Simulation summary

AlBP2 (No. 156), (11-20) slab, thickness t = 13.9 Å; PET-OMAD-S (machine-learned potential); specific surface energy 0.65 J/m²
BaPbS2O8 (No. 26); PBE0@PBE; computed largest E_g near the Fermi energy 6.657 eV; computed highest occupied to lowest unoccupied eigenvalue gap 6.657 eV
reidite (ZrSiO4) (I41/a), (001) surface, 10.5 Å film; PBE (remark: doubtful: it includes the strain energy of another functional's geometry); specific surface energy 0.80 J/m²
ordered Si0.5Ge0.5C2N4 (No. 215); LDA; computed E_g 4.32 eV
β-TaNO (No. 14), F_O, sublattice concentration 1/8; r2SCAN; computed largest E_g near the Fermi energy 2.261 eV; computed highest occupied to lowest unoccupied eigenvalue gap 0.000 eV [experiment: undoped TaNO (P21/c): band gap = 2.5 eV]
L12 Ni3Fe (Pm-3m), (111) surface, 8.0 Å film; WC (remark: doubtful: it includes the strain energy of another functional's geometry); specific surface energy 2.69 J/m²
K2S (Fm-3m), (111) surface, 17.2 Å film; LDA; specific surface energy 0.29 J/m²
ordered AlAs0.5Sb0.5 (No. 31); PBE+D4; directional harmonic mean hole mass ⟨1/m_h*⟩⁻¹ 0.336 m0
ilmenite NaSbO3 (No. 148), (11-20) slab, thickness t = 8.0 Å; HSE06@PBE; computed E_g 3.71 eV [experiment: bulk NaSbO3 (ilmenite, R-3): band gap = 3.6 eV]
Hf4WC5 (No. 166), Ta_Hf (site 1 of 2), sublattice concentration 1/12; r2SCAN; density of states within about 0.4 eV of the Fermi energy 0.168 states/eV per atom
alpha-Ti (P63/mmc), (10-10) surface, 5.0 Å film; PBEsol; specific surface energy 2.23 J/m² [experiment: Ti (P63/mmc): mean surface energy = 1.7 J/m²]
PtPdSi2 (Pmn21), (100) surface, 5.3 Å film; PBE (remark: doubtful: it includes the strain energy of another functional's geometry); specific surface energy 1.47 J/m²